Simulation summary

added Ta atom in a-Si<sub>3</sub>N<sub>4</sub>, ensemble mean over amorphous models, lowest-energy site in each / r2SCAN+rVV10 on r2SCAN geometries (remark: not checked against measurements; a learned potential made the glass; the guest binds to a flaw of the glass in some cells) / E(+3/+2) - E<sub>VBM</sub> 0.61 eV / E(+2/+1) - E<sub>VBM</sub> 0.98 eV